Computed values

monoclinic MnBa₂B₂O₆ (No. 12), (010) slab, 8.0 Å thick layer | PBEsol+DMFT (remark: not the ground state) | calculated electronic band gap 4.1 eV